r2SCAN+rVV10 gives the band of the torsion of SiH2 bonded to Si (mixed with the rock of SiH2 bonded to Ge and Si; Ge-Si stretch of SiH2 bonded to Ge and Si; the higher in wavenumber of 2 such; one mode per cell) at the reacting site after the step Si2H6(g) → Si2H5* + H* (at the two atoms of one dimer (bare Si and bare Ge)) on clean Si(001)-(2×1) surface (in-plane cell area of 2.4 nm²) (remark: not checked against measurements; this method's intensities are noisy on Si and Ge, and weak ones by twofold or more; the product may have lower forms) an absolute IR intensity A per cell (E-field perpendicular to the surface) of 0.6 km/mol.

r2SCAN+rVV10 predicts that the band of the O-H stretch of OH bonded to Si (one mode per cell) at the reacting site before the step O-H* + SiMe3(OEt) → O-SiMe3* + EtOH on amorphous SiO2 with 4.1 OH per nm² (1.5 nm² cell) (remark: not checked against measurements; one small patch, and a learned potential made the glass) has an absolute IR intensity A per cell (E-field perpendicular to the surface) of 5.0 km/mol.

DFT (PBEsol) gives the band of the bend of NH bonded to two Si (the highest in wavenumber of 3 such; one mode per cell) at the reacting site after the step N-H* + SiMe2(NMe2)2 → N-SiMe2(NMe2)* + HNMe2 on β-Si3N4(0001) with NH2 and NH coverages of 6.0 and 6.0 nm⁻² (in-plane cell area of 1.5 nm²) (remark: not checked against measurements; the product may have lower forms; rough, from few k-points) an in-plane infrared intensity I_x + I_y per cell of 5.2 km/mol.